[r²SCAN+rVV10] GaN(0001), with OH on three in four of the top Ga atoms and H2O on the rest, reaction MoCl5 → MoCl5* (in which the surface's O-H bond parts), 1.05 nm² cell (remark: this method missed its lab check on barriers; a lower, reacted state exists; from a constrained structure, not a true saddle; includes a surface proton's move; the polar slab has an unscreened field; the slab has a lower form): activation barrier (from the adsorbed state) = 1.46 eV
[ωB97M-V//r²SCAN+rVV10] amorphous HfO2 with 6.7 OH per nm², reaction C6H4N3* + H* → benzotriazole at a full inhibitor layer of benzotriazole (bound by benzotriazole + OH* → C6H4N3* + H2O; 4.2 per nm²), 1.19 nm² cell (remark: r2SCAN+rVV10 missed its lab check on layers' densities and losses; one patch of a glass that a learned potential made): activation barrier = 0.53 eV, reaction energy (to the adsorbed products) = 0.14 eV, reaction energy (to the separated products) = 1.30 eV, desorption energy of the gaseous product = 1.16 eV
[HSE06-D3(BJ)//r²SCAN+rVV10] hydroxylated monoclinic ZrO2(-111), with 4.5 bridging OH per nm², carrying the product of Ru(chd)(CO)3 → Ru(chd)(CO)2* + CO, reaction Ru(chd)(CO)2* + H2 → RuH(CO)2(chd·H)*, 1.33 nm² cell (remark: not checked against measurements; other bonds change too; the adsorbed and transition states count from slightly different forms of the surface; the reference surface relaxed to a lower form; the saddle may be that of another motion): activation barrier (from the adsorbed state) = 0.88 eV
[optB88-vdW//r²SCAN+rVV10] W-terminated WC(0001), bare, reaction HfCp(NMe2)3 → Hf(NMe2)3* + C5H5* (HfCp(NMe2)3 = (cyclopentadienyl)tris(dimethylamido)hafnium), 0.88 nm² periodic slab model (remark: r2SCAN+rVV10 missed its lab check on barriers; a higher saddle may lie on the way; crowded by its periodic images): activation barrier (from the adsorbed state) = 1.63 eV, transition-state energy (relative to the separated reactants) = -1.50 eV
[rev-vdW-DF2//r²SCAN+rVV10] amorphous MoO3 with 4.1 OH per nm² (a model of molybdenum's native oxide), carrying the product of Ru(cymene)(chd) → Ru(cymene)* + chd, reaction Ru(cymene)* + H2 → Ru(H2)* + cymene, 1.46 nm² periodic slab model (remark: not checked against measurements; a lower path may exist; from a constrained structure, not a true saddle; includes a rearrangement of the surface; one patch of a glass that a learned potential made; the precursor's own reaction is doubtful): activation barrier (from the adsorbed state) = 1.26 eV
[rev-vdW-DF2//r²SCAN+rVV10] (2×1)-O/W(110) with 1/2 ML of O at 3-fold sites, reaction C4H9S* → C4H8 + S* + H* at a full inhibitor layer of butanethiol (bound by BuSH → C4H9S* + ½ H2; 5.3 per nm²), 1.70 nm² periodic slab model (remark: r2SCAN+rVV10 missed its lab check on layers' densities and losses; a higher saddle may lie on the way): activation barrier = 1.74 eV
[optB88-vdW//r²SCAN+rVV10] clean TiC(100) surface, reaction Ru(EtCp)2 → Ru(EtCp)* + EtCp* (Ru(EtCp)2 = bis(ethylcyclopentadienyl)ruthenium), 1.21 nm² periodic slab model (remark: r2SCAN+rVV10 missed its lab check on barriers; a structure isn't fully relaxed; crowded by its periodic images): activation barrier (from the adsorbed state) = 2.01 eV, transition-state energy (relative to the separated reactants) = 0.95 eV
[r²SCAN+rVV10] OH-terminated disordered RuO2 layer on Ru(0001) at 3.8 OH/nm², modelling native ruthenium oxide, reaction RuCpEt(CO)2 → C9H9O2Ru* + H* (by C-H scission; RuCpEt(CO)2 = dicarbonyl(cyclopentadienyl)(ethyl)ruthenium), 1.57 nm² periodic slab model (remark: this method missed its lab check on barriers; one patch of a glass that a learned potential made): activation barrier (from the adsorbed state) = 0.84 eV, transition-state energy (relative to the separated reactants) = -0.29 eV
[ωB97M-V//r²SCAN+rVV10] amorphous SiO2 with 4.1 OH per nm², reaction C6H6O3P* + H* → PhPO3H2 at a full inhibitor layer of phenylphosphonic acid (bound by PhPO3H2 + OH* → PC6H6O3* + H2O; 3.4 per nm²), 1.45 nm² cell (remark: r2SCAN+rVV10 missed its lab check on layers' densities and losses; one patch of a glass that a learned potential made; the saddle may be that of another motion; the slab has a lower form): activation barrier = 2.47 eV
[ωB97M-V//r²SCAN+rVV10] Ge(100)-(2×1), with one H on each dimer atom, reaction AsH3 → AsH2* + H*, 1.28 nm² cell (remark: r2SCAN+rVV10 missed its lab check on barriers): activation barrier (from the adsorbed state) = 2.44 eV, transition-state energy (relative to the separated reactants) = 2.13 eV
[RPBE//r²SCAN+rVV10] bare Cu(111), reaction Co(iPr-amd)2 → C16H33CoN4* + H* (by C-H scission; Co(iPr-amd)2 = bis(N,N'-diisopropylacetamidinato)cobalt), 1.48 nm² cell (remark: r2SCAN+rVV10 missed its lab check on barriers; a lower, reacted state exists; the adsorbed molecule has a nearly broken bond): activation barrier (from the adsorbed state) = 0.81 eV
[HSE06-D3(BJ)//r²SCAN+rVV10] a-TiO2 (4.1 OH nm⁻²) bearing O-Ru(dmpd)* from O-H* + Ru(dmpd)2 → O-Ru(dmpd)* + Hdmpd, reaction Ru(dmpd)* + H2 → RuH(dmpd)* + H* (with that H on an atom that held the fragment), 1.46 nm² periodic slab model (remark: not checked against measurements; one patch of a glass that a learned potential made; the precursor's own reaction is doubtful): activation barrier (from the adsorbed state) = 0.61 eV, transition-state energy (relative to the separated reactants) = 0.07 eV, reaction energy (from the separated reactants to the adsorbed products) = -0.67 eV
[r²SCAN+rVV10] TiN(111), with a full layer of O in the places of the next N, and H on one O in three, reaction Mo(PhEt)2 → MoC8H10(H)* + C8H10* (addition of the surface's O-H to its PhEt ligand and its Mo, with what it took from the surface in brackets, in which further bonds part too; Mo(PhEt)2 = bis(ethylbenzene)molybdenum), 1.62 nm² cell (remark: this method missed its lab check on barriers): activation barrier (from the adsorbed state) = 2.10 eV, transition-state energy (relative to the separated reactants) = 0.75 eV
[optB88-vdW//r²SCAN+rVV10] β-Si3N4(0001) with 6.0 OH and 6.0 NH per nm², carrying the product of O-H* + RuCpEt(CO)2 → O-Ru(C5H5)(CO)2* + C2H6, reaction Ru(C5H5)(CO)2* + H2 → RuH(C5H5)(CO)2* + H* (with that H on an atom that held the fragment), 1.50 nm² periodic slab model (remark: not checked against measurements; the slab has a lower form): activation barrier (from the adsorbed state) = 1.44 eV, transition-state energy (relative to the separated reactants) = 1.33 eV
[r²SCAN+rVV10] Ru (0001), bare, reaction C2H5S* → C2H5* + S* at a full inhibitor layer of diethyl sulfide (bound by Et2S → C2H5S* + C2H5*; 2.5 per nm²), 1.57 nm² periodic slab model (remark: this method missed its lab check on layers' densities and losses): activation barrier = 0.63 eV
[rev-vdW-DF2//r²SCAN+rVV10] clean NiAl(110) surface, reaction Ru(dmbd)(CO)3 → C9H9O3Ru* + H* (by C-H scission; Ru(dmbd)(CO)3 = tricarbonyl(2,3-dimethylbutadiene)ruthenium), 0.92 nm² periodic slab model (remark: r2SCAN+rVV10 missed its lab check on barriers; other bonds change too; the adsorbed molecule has a nearly broken bond): activation barrier (from the adsorbed state) = 1.04 eV
[HSE06-D3(BJ)//r²SCAN+rVV10] hexagonal La2O3(0001) surface with a hydroxyl density of 10.0 OH/nm², reaction O-H* + RuO4 → O-RuO3(OH)*, 1.20 nm² periodic slab model (remark: r2SCAN+rVV10 missed its lab check on barriers; an electron probably moves on adsorption; its electronic state is in doubt; the slab has a lower form; the surface has many forms, and lower ones may exist): activation barrier (from the adsorbed state) = 0.75 eV
[HSE06-D3(BJ)//r²SCAN+rVV10] Si0.5Ge0.5(100), with OH on each dimer's Si and H on its Ge, on alternate sides of the row, reaction Ru(tmm)(CO)3 → Ru(tmm)(CO)2* + CO (Ru(tmm)(CO)3 = tricarbonyl(trimethylenemethane)ruthenium), 1.22 nm² cell (remark: r2SCAN+rVV10 missed its lab check on barriers; one random arrangement of the alloy): activation barrier (from the adsorbed state) = 1.72 eV, transition-state energy (relative to the separated reactants) = 1.04 eV
[optB88-vdW//r²SCAN+rVV10] wurtzite CoO(0001) with 5.7 bridging OH per nm² (a model of native cobalt oxide), reaction O-H* + HfCp2Me2 → O-Hf(C5H5)Me2* + CpH (HfCp2Me2 = bis(cyclopentadienyl)dimethylhafnium), 1.40 nm² periodic slab model (remark: r2SCAN+rVV10 missed its lab check on barriers; a lower path may exist; this method nearly closes the oxide's gap): activation barrier (from the adsorbed state) = 1.00 eV, transition-state energy (relative to the separated reactants) = 0.13 eV
[HSE06-D3(BJ)//r²SCAN+rVV10] amorphous WO3 slab with 4.1 OH per nm², standing in for the native oxide on W, on which O-H* + MoO2Br2 → O-MoO2Br* + HBr has taken place, reaction MoO2Br* + H2 → MoHOBr(OH)*, 1.46 nm² periodic slab model (remark: not checked against measurements; one patch of a glass that a learned potential made): activation barrier (from the adsorbed state) = 1.44 eV, transition-state energy (relative to the separated reactants) = 1.30 eV, reaction energy (from the separated reactants to the adsorbed products) = 0.06 eV
[optB88-vdW//r²SCAN+rVV10] Mo (110), bare, reaction MoF6 → MoF5* + F* at a full inhibitor layer of aniline (bound by aniline → C6H6N* + ½ H2; 2.6 per nm²), 1.54 nm² periodic slab model (remark: not checked against measurements; the adsorbed precursor is ionized, so this holds only at about one per cell; the inhibitors move aside, over an unknown barrier): activation barrier (from the adsorbed state) = 1.42 eV
[RPBE//r²SCAN+rVV10] bare Co(0001), reaction Ru(acac)3 → Ru(acac)2* + acac* (Ru(acac)3 = tris(acetylacetonato)ruthenium), 1.47 nm² cell (remark: r2SCAN+rVV10 missed its lab check on barriers; crowded by its periodic images; from a constrained structure, not a true saddle; the adsorbed molecule has a nearly broken bond): activation barrier (from the adsorbed state) = 0.37 eV
[r²SCAN+rVV10] bare Rh(111), reaction C5H14NSi* → CH2* + C4H12NSi* at a full inhibitor layer of (dimethylamino)trimethylsilane (bound by SiMe3(NMe2) → SiC5H14N* + ½ H2; 2.0 per nm²), 0.99 nm² cell (remark: this method missed its lab check on layers' densities and losses; r2SCAN+rVV10's magnetism here may be an artefact): activation barrier = 0.26 eV
[optB88-vdW//r²SCAN+rVV10] bare cubic TaN(100), distorted, reaction Mo(cht)(CO)3 → Mo(cht)(CO)2* + CO* (Mo(cht)(CO)3 = tricarbonyl(cycloheptatriene)molybdenum), 1.54 nm² cell (remark: r2SCAN+rVV10 missed its lab check on barriers; a structure isn't fully relaxed; its electronic state is in doubt; the adsorbed molecule has a nearly broken bond; the ideal slab's distortion is peculiar to this cell): activation barrier (from the adsorbed state) = 1.65 eV